Calculated properties

| formula | case | theory | remark | result |
|---|---|---|---|---|
| 6-layer WS2 stack with stacking sequence AbA CaC BcB CaC AbA BcB from bottom to top | stacking sequence read from the bottom up, capital letters denote anions | rev-vdW-DF2 | not checked against measurements | perpendicular separation of neighbouring atomic planes across the gap between layers 1 and 2 from the bottom 3.051 Å; perpendicular separation of neighbouring atomic planes across the gap between layers 2 and 3 from the bottom 3.051 Å; perpendicular separation of neighbouring atomic planes across the gap between layers 3 and 4 from the bottom 3.051 Å; perpendicular separation of neighbouring atomic planes across the gap between layers 4 and 5 from the bottom 3.051 Å; perpendicular separation of neighbouring atomic planes across the gap between layers 5 and 6 from the bottom 3.051 Å |
| 6-layer MoS2 stack with stacking sequence AbA CaC BcB CaC AbA BcB from bottom to top | stacking sequence read from the bottom up, capital letters denote anions | rev-vdW-DF2 | not checked against measurements | perpendicular separation of neighbouring atomic planes across the gap between layers 1 and 2 from the bottom 3.016 Å; perpendicular separation of neighbouring atomic planes across the gap between layers 2 and 3 from the bottom 3.015 Å; perpendicular separation of neighbouring atomic planes across the gap between layers 3 and 4 from the bottom 3.015 Å; perpendicular separation of neighbouring atomic planes across the gap between layers 4 and 5 from the bottom 3.015 Å; perpendicular separation of neighbouring atomic planes across the gap between layers 5 and 6 from the bottom 3.016 Å |
| a 4-layer stack of GaSe in AbbA CaaC AccA CbbC stacking | sites lettered from the bottom, anions in capitals | optB86b-vdW | not checked against measurements; sensitive to the choice of valence shells | perpendicular separation of neighbouring atomic planes across the gap between layers 1 and 2 from the bottom 3.208 Å; perpendicular separation of neighbouring atomic planes across the gap between layers 2 and 3 from the bottom 3.243 Å; perpendicular separation of neighbouring atomic planes across the gap between layers 3 and 4 from the bottom 3.208 Å |
| 4-layer GaS slab in the AbbA/CaaC/AccA/CaaC stacking order | stacking sequence read from the bottom up, capital letters denote anions | r2SCAN+rVV10 | - | perpendicular separation of neighbouring atomic planes across the gap between layers 1 and 2 from the bottom 3.184 Å; perpendicular separation of neighbouring atomic planes across the gap between layers 2 and 3 from the bottom 3.202 Å; perpendicular separation of neighbouring atomic planes across the gap between layers 3 and 4 from the bottom 3.208 Å |